Computed values

Task: estimate the B3LYP-D4/C-PCM result for the first transition state in the aqueous oxidation of the Si-H bond of Si(SiH3)(SnH3)(OH)-H (a cluster model of SiGeSn) by peracetic acid (3 further explicit waters, etchant at 1 mol/L, multistep oxidation; at this point: Si-O forms and 2 H transfers).
Answer: Si-H distance (bond to the leaving group) 1.487 Å, magnitude of the imaginary frequency 526 cm-1, Si-O distance (forming bond) 2.023 Å and angle between the forming bond and the bond to the leaving group 76 degrees

Task: estimate the B2GP-PLYP-D3(BJ)//ωB97X-D3(BJ) result for gaseous SiF3(NHtBu) (name: (tert-butylamino)trifluorosilane) (remark: not checked against measurements; the ion is at best metastable).
Answer: anion vertical detachment energy 1.76 eV

Task: estimate the CCSD(T)//ωB97X-D3(BJ) result for dissociative ionization of gaseous WOBr into WBr + O⁺ + 2 e⁻ by electron impact (remark: not checked against measurements; a large triples correction).
Answer: thermochemical threshold energy at 0 K 21.10 eV

Task: estimate the HISS result for selenium on the nitrogen site (SeN) in beta-silicon nitride (on N bonded to 3 Si at 1.74 Å on average, magnetization 0 μB per cell at charge -1 and 1 μB per cell at charge -2, not the lowest-energy form at charge -1) (remark: it has rearranged away from the named sites; one charge is never the lowest (negative U); such values missed their lab check).
Answer: relaxation energy (charge -1, from the geometry of charge -2) 1.17 eV, Huang Rhys factor (charge -1, from the geometry of charge -2) 45, effective phonon energy (charge -1, along the -1/-2 configuration coordinate) 22 meV, relaxation energy (charge -2, from the geometry of charge -1) 1.28 eV, Huang Rhys factor (charge -2, from the geometry of charge -1) 46 and effective phonon energy (charge -2, along the -1/-2 configuration coordinate) 24 meV

Task: estimate the rev-vdW-DF2 result for the reaction PtCl2(CO)2* + Si* → PtCl(CO)2* + SiCl* on Si-terminated PtSi(011) (axes b < a < c) (remark: this method missed its lab check; a pose with a barely broken bond is lower; the saddle has no imaginary mode on a rigid slab).
Answer: activation barrier from the separately adsorbed reactants 0.03 eV

Q: What does ωB97M(2) with measured sublimation enthalpies and rev-vdW-DF2's formation energy of the solid give for the reaction of gaseous TiI₄ with 8 SiH₃Cl(g) to give solid TiSi₂, 4 SiCl₂(g), 2 SiI₂(g) and 12 H₂(g) (remark: the same calculation in ωB97M-V missed its lab check)?
A: The reaction enthalpy at 298 K is 8.22 eV.

Task: estimate the ωB97M-V//ωB97X-D3(BJ) result for the gas-phase ion-pair formation e⁻ + ZrCl3(NMe2) → ZrCl2(NMe2)⁺ + Cl⁻ + e⁻ (remark: not checked against measurements).
Answer: thermochemical threshold energy at 0 K 8.23 eV

Q: What does r²SCAN give for a Ga atom (bonded to 4 O at 1.81 to 1.92 Å) in amorphous gallium zinc oxide with an atomic Ga:Zn ratio of 2:1 (non-defective cell, melt-quench realization 2) (remark: such values missed their lab check; a learned potential made the glass)?
A: The quadrupole coupling C_Q of ⁷¹Ga is 11.4 MHz and the field-gradient asymmetry η is 0.76.

Q: What does r2SCAN-D4//ωB97X-D3(BJ) give for the gas-phase dissociative electron attachment e⁻ + ZrCl2Br → ZrCl2⁻ + Br (remark: not checked against measurements)?
A: The thermochemical threshold energy at 0 K is 3.32 eV.

Task: estimate the detailed balance with unit sticking on optB88-vdW//rev-vdW-DF2 result for adsorbed AlHCl₂ on Al/Ir-terminated IrAl(110) (remark: the same calculation in rev-vdW-DF2 missed its lab check on binding energies; a bond is so stretched that an adsorbate may be little more than its pieces).
Answer: log10 of the desorption rate constant in s⁻¹ (200 °C) -14.0, log10 of the desorption rate constant in s⁻¹ (300 °C) -8.7 and log10 of the desorption rate constant in s⁻¹ (400 °C) -5.0

Task: estimate the r2SCAN on HSE06 geometries result for a nitrogen–nitrogen defect pair (NO–NO) in baddeleyite-type hafnium oxide (charge +3, spin 1/2, on the O site with 3 Hf at a mean 2.08 Å and the O site with 3 Hf at a mean 2.08 Å, about C1 symmetry, nucleus: Hf with 6 O at 2.03 to 2.23 Å and 1 N at 2.46 Å, 2.46 Å from the atom with the most spin) (remark: the isotropic part lacks core polarization).
Answer: isotropic ¹⁷⁷Hf hyperfine coupling a 19.7 MHz and axial ¹⁷⁷Hf hyperfine coupling b (A∥ = a + 2b) 2.90 MHz

Q: What does harmonic transition-state theory on optB88-vdW//rev-vdW-DF2 give for the conversion of Al(N(CH₃)₂)2* and TiBr₄* to Al(N(CH₃)₂)2Br* and TiBr₃* on aluminum-terminated γ-TiAl(110) (remark: the same calculation in rev-vdW-DF2 missed its lab check on barriers; the program warned about an electronic state; close to its periodic image, so may depend on the cell's size)?
A: The log10 of the backward rate constant in s⁻¹ (300 °C, per site at unit coverages) is 10.5.

Q: What does LAK on r2SCAN geometries give for a Zn atom (bonded to 5 O; 3.60 Å from the defect) at an O vacancy holding one H (charge -1; as H on metal; the missing O was bonded to 3 In and 1 Ga; nearest metals Ga at 1.5 Å, Zn at 1.9 Å, Ga at 2.2 Å, Zn at 3.2 Å and Ga at 3.3 Å) in amorphous InGaZnO₄ (a-InGaZnO₄) (remark: such values missed their lab check; a learned potential made the glass; metals trap two of the electrons, and in HSE06 such forms are almost never as stable as charge +1)?
A: The quadrupole coupling C_Q of ⁶⁷Zn is 18.2 MHz.

Q: What does PBEsol give for vacancy-compensated Ca-doped Pca2₁ Hf₀.₅Zr₀.₅O₂, Ca on 6.25% of cation sites and vacancies on 3.12% of O sites ((111) film, +2% biaxial strain, Hf₁₅Zr₁₅Ca₂O₆₂ SQS cell, single domain, axis 1 = long axis, axis 3 ∥ P (fluorite reference)) (remark: not checked against measurements)?
A: The piezoelectric constant d33,f of a clamped film (along its normal) is 4.75 pm/V.

Q: What does r²SCAN give for an O vacancy occupied by a single H atom in amorphous In-Ga-Zn-O (In:Ga:Zn = 2:1:2) (charge: +1, H–Zn bond: 1.69 Å, H–In bond: 1.95 Å, nearest O to H: 2.68 Å) (remark: a learned potential made the glass; this method's wavenumbers just missed their lab check)?
A: The highest harmonic wavenumber of H is 1348 cm-1 and the Bader charge of H is -0.47 e.

Task: estimate the B2GP-PLYP-D3(BJ)//ωB97X-D3(BJ) result for the gas-phase electron-impact dissociative ionization e + AlH(PH₃) → AlH⁺ + PH₃ + 2e (remark: not checked against measurements).
Answer: thermochemical threshold energy at 0 K 8.36 eV